{"formula": "Hf3TaS2Te5Se", "sg": "Pm, no. 6", "case": "(010) in-plane biaxial strain of -1.5%", "xc": "r2SCAN+D3(BJ)", "mean atomic volume [Å^3/atom]": 27}
{"formula": "C11H15CuCl2N2O2", "sg": "P1, no. 1", "xc": "PBEsol+DMFT", "maximum dynamically screened moment of a d shell in the paramagnetic state [μB]": 0.042, "largest instantaneous d-electron local moment [μB]": 0.741}